DFT results

Formula	Space group	Case	Functional	Result	measured
monoclinic Mn₄VO₅	C2/m	-	r²SCAN+U	density 5.41 g/cm³; energy above competing phases 26 meV/atom	-
AgMnRuBr6	P312	-	r²SCAN+U+rVV10	density 5.30 g/cm³	-
tetragonal Li₂AuSn₂	I4₁/amd	-	r2SCAN	density 7.18 g/cm³; cohesive energy 3.09 eV/atom; states at Fermi level 0.268 per eV per atom	-
triclinic CdAl₂SeS₃	P1	-	r2SCAN	density 3.44 g/cm³; energy above competing phases 3 meV/atom; cohesive energy 3.92 eV/atom	-
orthorhombic Ti₃PdPt₂Sn₃	Imm2	-	r2SCAN	density 9.33 g/cm³; energy above competing phases 1 meV/atom; cohesive energy 5.20 eV/atom	-
tetragonal RbZn₄P₃	P4/mmm	-	PBE	density 4.30 g/cm³; energy above competing phases -20 meV/atom; cohesive energy 2.27 eV/atom	-
rhombohedral KInZr₂O₆	R3̄	-	r²SCAN+rVV10	density 4.17 g/cm³; energy above competing phases 154 meV/atom; cohesive energy 6.14 eV/atom	-
orthorhombic ZrNbB₄	Immm	-	r2SCAN	density 6.47 g/cm³; energy above competing phases 6 meV/atom; cohesive energy 7.06 eV/atom; states at Fermi level 0.24 per eV per atom	-
KLiSO4	P31c	-	r2SCAN	density 2.40 g/cm³; energy above competing phases -8 meV/atom; cohesive energy 4.42 eV/atom	KLiSO4 (P63): density 2.393 g/cm³
monoclinic LuTaO₄ (lutetium orthotantalate)	P2₁/c	nonmagnetic calculation	r2SCAN	density 10.46 g/cm³; cohesive energy 7.41 eV/atom	LuTaO4 (phase not stated): density 9.75 g/cm³
GdTaO4	P2/c	-	r²SCAN+rVV10	density 8.91 g/cm³; energy above competing phases -69 meV/atom; cohesive energy 7.57 eV/atom	-
trigonal PbAs₂O₆	P3̄1m	-	r²SCAN+rVV10	density 6.64 g/cm³; energy above competing phases -75 meV/atom; cohesive energy 4.38 eV/atom	density 6.42 g/cm³ (288 K, specific gravity 15/15 C, crystalline salt)
monoclinic CoF₃ (cobalt(III) fluoride)	C2/c	-	PBE+U	density 3.61 g/cm³	CoF3 (hexagonal, R-3c): density 3.88 g/cm³
Al3VO6	C2	-	r²SCAN+U	density 4.25 g/cm³; energy above competing phases 15 meV/atom	-
Gd3CHSe2	P63/mmc	-	PBE	density 7.81 g/cm³; energy above competing phases 21 meV/atom; cohesive energy 5.02 eV/atom	-
triclinic RbTlAg₂I₆	P1	-	r²SCAN+rVV10	density 5.25 g/cm³; energy above competing phases 57 meV/atom; cohesive energy 2.39 eV/atom	-
cubic Nd₂N₃	I4̄3d	-	r²SCAN+rVV10	density 7.85 g/cm³; energy above competing phases 201 meV/atom	-
ScCoGe	Pnma	-	r2SCAN	density 6.34 g/cm³; energy above competing phases -54 meV/atom; cohesive energy 4.90 eV/atom; states at Fermi level 0.29 per eV per atom	-
monoclinic CsKBa₂F₆	P2₁/m	-	r2SCAN	density 4.61 g/cm³; energy above competing phases 69 meV/atom; cohesive energy 4.69 eV/atom	-
monoclinic Al₂Si₂O₅F₄	Cm	-	r2SCAN	density 2.86 g/cm³; energy above competing phases 62 meV/atom; cohesive energy 6.00 eV/atom	-
monoclinic La₂Si₂O₇ (lanthanum pyrosilicate)	C2/m	-	r2SCAN	density 4.58 g/cm³; energy above competing phases 62 meV/atom; cohesive energy 6.80 eV/atom	La2Si2O7 (monoclinic, P21/c): density 4.85 g/cm³
rhombohedral Ba₃MnTc₂O₉	R3m	-	r²SCAN+U	density 6.51 g/cm³	-
Tl2SnCl6	Fm-3m	-	PBE	density 4.53 g/cm³; energy above competing phases -52 meV/atom; cohesive energy 2.82 eV/atom	-
orthorhombic CsSbTeO₆	Imma	-	r2SCAN	density 5.93 g/cm³; energy above competing phases -85 meV/atom; cohesive energy 4.03 eV/atom	-